{"formula": "SiC", "sg": "#187", "xc": "PBE", "ΔHf [eV/atom]": -0.09, "measured": "SiC (3C, F-43m): formation enthalpy -62.7 kJ/mol (298 K)"}
{"formula": "Ru2GeSi", "sg": "Fm-3m", "xc": "SevenNet-l3i5 (machine-learned potential)", "ΔHf [eV/atom]": -0.41}